DFT results

gaseous GaHF2 was studied in ωB97M-V//r2SCAN+rVV10 (remark: only r2SCAN+rVV10 has a lab check's verdict), where its dimerisation energy (per dimer, negative if bound) equals -1.77 eV.

gaseous InF2(CH3) was studied in r2SCAN+rVV10, where its dimerisation energy (per dimer, negative if bound) equals -2.22 eV.

gaseous AlF(OCH3)2 was studied in RPBE//r2SCAN+rVV10 (remark: only r2SCAN+rVV10 has a lab check's verdict), where its dimerisation energy (per dimer, negative if bound) equals -2.26 eV.